First-principles data

[r2SCAN] ZrO2 (Pca21, #29), potassium in an interstitial position (K(i)): distance from the K atom to its nearest neighbour, O (charge +1) = 2.28 Å, distance from the K atom to its nearest neighbour, O (charge 0) = 2.29 Å
[r2SCAN] α-quartz SiO2, potassium atom occupying a silicon lattice site (K(Si)) (remark: this charge state isn't settled): distance from the K atom to its nearest neighbour, O (charge -2) = 2.36 Å, displacement of the K atom from the lattice site (charge -2) = 0.41 Å, distance from the K atom to its nearest neighbour, O (charge -3) = 2.39 Å, displacement of the K atom from the lattice site (charge -3) = 0.36 Å
[r2SCAN] bixbyite In2O3, potassium atom occupying an indium lattice site (K(In)), lattice site of multiplicity 8 and Wyckoff letter a, bonded to 6 O, bond lengths averaging 2.18 Å (remark: this charge state isn't settled): distance from the K atom to its nearest neighbour, O (charge -1) = 2.48 Å, displacement of the K atom from the lattice site (charge -1) = 0.11 Å, distance from the K atom to its nearest neighbour, O (charge -2) = 2.49 Å, displacement of the K atom from the lattice site (charge -2) = 0.01 Å
[DD-RSH-CAM] ZnInGaO4 (R3m), K on Zn's site: distance from the K atom to its nearest neighbour, O (charge +1) = 2.33 Å, displacement of the K atom from the lattice site (charge +1) = 1.00 Å, distance from the K atom to its nearest neighbour, O (charge 0) = 2.30 Å, displacement of the K atom from the lattice site (charge 0) = 0.12 Å, distance from the K atom to its nearest neighbour, O (charge -1) = 2.29 Å, displacement of the K atom from the lattice site (charge -1) = 0.10 Å